Q: What does r2SCAN meta-GGA give for Pb3Ge2S3Se2 (space group R3m)?
A: The volume per atom is 25.4 Å3/atom.

Task: estimate the HSE06 hybrid DFT result for MgMnPd4Au2N2 (space group I4/mmm) (remark: not the ground state).
Answer: D(E) averaged from about 0.2 eV below to about 0.2 eV above EF 0.207 states/eV per atom, electron spin polarization in an energy window around EF -7.75 % and maximum local spin moment 3.586 Bohr magnetons

Q: What does HSE06+D3(BJ) give for CuSiO3 (space group Pmma) (remark: not the ground state)?
A: The maximum local spin moment is 0.777 Bohr magnetons.

Task: estimate the MACE-MPA-0 (machine-learned potential) result for Mg2CdZnSe4 (space group Cm).
Answer: min. optical phonon freq. at Γ (imag. as negative) 39.51 cm^-1